Simulation summary

Task: estimate the r2SCAN result for Hf10C9 [C2/c, #15].
Answer: n(Hf 5d) per atom summed over filled states 2.8, n(C 2p) per atom summed over filled states 3.4 and occupied C 2p band center relative to the Fermi level -3.09 eV

Q: What does r2SCAN give for brownmillerite Sr2In2O5 [Ima2, #46]?
A: The n(In 5s) per atom summed over filled states is 0.6, the normalized first moment of the occupied In 5s projected density of states about the VBM is -5.31 eV, the n(In 5p) per atom summed over filled states is 0.8, the normalized first moment of the occupied In 5p projected density of states about the VBM is -3.23 eV, the n(O 2p) per atom summed over filled states is 5.1 and the normalized first moment of the occupied O 2p projected density of states about the VBM is -2.18 eV.

Q: What does r2SCAN give for Ca2PdAg [P21/m]?
A: The n(Pd 4d) per atom summed over filled states is 9.7, the occupied Pd 4d band center relative to the Fermi level is -2.70 eV, the n(Ag 4d) per atom summed over filled states is 9.9 and the occupied Ag 4d band center relative to the Fermi level is -5.22 eV.

Q: What does r2SCAN+rVV10 give for CsK2BP2 [C2/c, #15]?
A: The n(Cs 5p) per atom summed over filled states is 5.9, the normalized first moment of the occupied Cs 5p projected density of states about the VBM is -8.96 eV, the n(K 3p) per atom summed over filled states is 6.0, the normalized first moment of the occupied K 3p projected density of states about the VBM is -14.42 eV, the n(B 2p) per atom summed over filled states is 2.6 and the n(P 3p) per atom summed over filled states is 4.2.

Task: estimate the r2SCAN result for Rh2IrIn3 [Cmmm, #65].
Answer: n(Rh 4d) per atom summed over filled states 8.5, occupied Rh 4d band center relative to the Fermi level -2.61 eV, n(Ir 5d) per atom summed over filled states 8.2, occupied Ir 5d band center relative to the Fermi level -2.89 eV, n(In 5s) per atom summed over filled states 0.9 and occupied In 5s band center relative to the Fermi level -7.23 eV

Q: What does r2SCAN give for Ti5Si2Sb [I4/mcm]?
A: The n(Ti 3d) per atom summed over filled states is 3.0, the occupied Ti 3d band center relative to the Fermi level is -1.35 eV, the n(Si 3p) per atom summed over filled states is 3.1, the occupied Si 3p band center relative to the Fermi level is -3.13 eV, the n(Sb 5s) per atom summed over filled states is 1.5 and the occupied Sb 5s band center relative to the Fermi level is -10.29 eV.

Q: What does r2SCAN give for Rb2HgGeO4 [I-4]?
A: The n(Ge 4p) per atom summed over filled states is 1.0, the normalized first moment of the occupied Ge 4p projected density of states about the VBM is -3.27 eV, the n(O 2p) per atom summed over filled states is 5.2 and the normalized first moment of the occupied O 2p projected density of states about the VBM is -1.80 eV.

Q: What does r2SCAN give for MgCoNiSn [F-43m]?
A: The n(Co 3d) per atom summed over filled states is 8.0, the occupied Co 3d band center relative to the Fermi level is -2.02 eV, the n(Ni 3d) per atom summed over filled states is 9.0, the occupied Ni 3d band center relative to the Fermi level is -1.94 eV, the n(Sn 5s) per atom summed over filled states is 1.5 and the occupied Sn 5s band center relative to the Fermi level is -8.58 eV.

Q: What does r2SCAN give for RaC2O4·H2O [C2/m, #12]?
A: The n(H 1s) per atom summed over filled states is 0.4, the normalized first moment of the occupied H 1s projected density of states about the VBM is -7.38 eV, the n(C 2p) per atom summed over filled states is 1.9, the normalized first moment of the occupied C 2p projected density of states about the VBM is -6.16 eV, the n(O 2p) per atom summed over filled states is 4.8 and the normalized first moment of the occupied O 2p projected density of states about the VBM is -3.22 eV.

Task: estimate the r2SCAN result for LiEu2H4 [I4/mmm].
Answer: n(Eu 5d) per atom summed over filled states 1.6, occupied Eu 5d band center relative to the Fermi level -3.45 eV, n(Eu 4f) per atom summed over filled states 6.9, occupied Eu 4f band center relative to the Fermi level -0.66 eV, n(H 1s) per atom summed over filled states 1.2 and occupied H 1s band center relative to the Fermi level -4.85 eV

Q: What does r2SCAN give for CaCe2S2F4 [I4/mmm, #139]?
A: The n(F 2p) per atom summed over filled states is 5.6 and the normalized first moment of the occupied F 2p projected density of states about the VBM is -6.64 eV.

Q: What does r2SCAN give for Hf5Rh4Pd [P4/mmm, #123]?
A: The n(Hf 5d) per atom summed over filled states is 2.9, the occupied Hf 5d band center relative to the Fermi level is -3.18 eV, the n(Rh 4d) per atom summed over filled states is 8.3, the occupied Rh 4d band center relative to the Fermi level is -3.43 eV, the n(Pd 4d) per atom summed over filled states is 9.2 and the occupied Pd 4d band center relative to the Fermi level is -4.02 eV.

Q: What does r2SCAN give for YCuPH [P4/nmm, #129]?
A: The n(Y 4d) per atom summed over filled states is 2.1, the occupied Y 4d band center relative to the Fermi level is -4.04 eV, the n(Cu 3d) per atom summed over filled states is 9.7, the occupied Cu 3d band center relative to the Fermi level is -3.74 eV, the n(P 3p) per atom summed over filled states is 4.1 and the occupied P 3p band center relative to the Fermi level is -3.96 eV.

Q: What does r2SCAN give for ScPdPtAg [Pmmm, #47]?
A: The n(Sc 3d) per atom summed over filled states is 1.8, the occupied Sc 3d band center relative to the Fermi level is -3.56 eV, the n(Pd 4d) per atom summed over filled states is 9.3, the occupied Pd 4d band center relative to the Fermi level is -3.62 eV, the n(Pt 5d) per atom summed over filled states is 9.1 and the occupied Pt 5d band center relative to the Fermi level is -3.77 eV.

Task: estimate the r2SCAN result for La2CuGa7 [P4mm, #99].
Answer: n(Ga 4s) per atom summed over filled states 1.0, occupied Ga 4s band center relative to the Fermi level -6.74 eV, n(Ga 4p) per atom summed over filled states 2.1 and occupied Ga 4p band center relative to the Fermi level -3.56 eV

Q: What does r2SCAN give for YbPtZn [Pnma]?
A: The n(Zn 3d) per atom summed over filled states is 10 and the occupied Zn 3d band center relative to the Fermi level is -7.40 eV.

Q: What does r2SCAN give for Y10Si3Se7 [C2/m, #12]?
A: The n(Y 4d) per atom summed over filled states is 2.1, the n(Si 3p) per atom summed over filled states is 3.3, the occupied Si 3p band center relative to the Fermi level is -2.08 eV, the n(Se 4p) per atom summed over filled states is 4.6 and the occupied Se 4p band center relative to the Fermi level is -4.85 eV.

Task: estimate the r2SCAN result for GeNb2O6 [Cc].
Answer: n(O 2p) per atom summed over filled states 4.8 and normalized first moment of the occupied O 2p projected density of states about the VBM -3.61 eV

Task: estimate the r2SCAN+rVV10 result for La4Bi3 [I-43d, #220].
Answer: n(Bi 6p) per atom summed over filled states 3.6 and occupied Bi 6p band center relative to the Fermi level -2.54 eV

Task: estimate the r2SCAN result for Ba3Pt2Zn3 [Cmcm].
Answer: n(Ba 5p) per atom summed over filled states 6.0, occupied Ba 5p band center relative to the Fermi level -13.99 eV, n(Pt 5d) per atom summed over filled states 9.5, occupied Pt 5d band center relative to the Fermi level -2.95 eV, n(Zn 3d) per atom summed over filled states 10 and occupied Zn 3d band center relative to the Fermi level -7.45 eV

Q: What does r2SCAN give for In2Sn5 [Immm]?
A: The n(Sn 5p) per atom summed over filled states is 2.3 and the occupied Sn 5p band center relative to the Fermi level is -3.19 eV.

Q: What does r2SCAN+rVV10 give for PbVO3Cl [Pnma]?
A: The n(Pb 6s) per atom summed over filled states is 1.9, the normalized first moment of the occupied Pb 6s projected density of states about the VBM is -5.18 eV, the n(Pb 6p) per atom summed over filled states is 0.9, the normalized first moment of the occupied Pb 6p projected density of states about the VBM is -2.68 eV, the n(V 3d) per atom summed over filled states is 2.9 and the normalized first moment of the occupied V 3d projected density of states about the VBM is -3.56 eV.

Task: estimate the r2SCAN+rVV10 result for K2ScCrSe4 [P2/m, #10].
Answer: n(K 3p) per atom summed over filled states 6.0, normalized first moment of the occupied K 3p projected density of states about the VBM -13.88 eV, n(Sc 3d) per atom summed over filled states 1.6, n(Cr 3d) per atom summed over filled states 4.7, normalized first moment of the occupied Cr 3d projected density of states about the VBM -1.99 eV and n(Se 4p) per atom summed over filled states 4.9

Task: estimate the r2SCAN+rVV10 result for Y9C4OI8 [Pmmn].
Answer: n(I 5p) per atom summed over filled states 5.3 and occupied I 5p band center relative to the Fermi level -3.99 eV